DFT (r2SCAN) gives BaPdCuAl₅ (space group Imm2, orthorhombic) a reflectance (450 nm) of 60 %, a reflectance (550 nm) of 58 %, a reflectance (633 nm) of 57 % and a reflectance (650 nm) of 56 %.